DFT results

| Compound | Space group | Case | Functional | Remark | Result |
|---|---|---|---|---|---|
| Hf3Au5 | P4/mmm | (110) facet, d_slab = 9.9 Å | DFT (r2SCAN) | - | mean NN distance 2.814 angstrom; distance between the top and bottom atomic planes of the slab 7.751 angstrom; minimum nearest-neighbour distance 2.734 angstrom |
| Mg6Pt5Au | P2/m | neutral N at an interstitial site, 24-atom supercell, referenced to the pure elements | MACE-MPA-0 (machine-learned potential) | - | formation energy E_f 1.4 eV |
| Ni2Zn2Ge | P-3m1 | - | hybrid DFT (HSE06) | doubtful: it includes the strain energy of another functional's geometry | E_f -0.2 eV/atom |
| ZnIr2Te4 | I41/amd | In replacing Zn, 1 out of 4 | r2SCAN+SOC | doubtful: it includes the strain energy of another functional's geometry | substitutional energy 0.7 eV |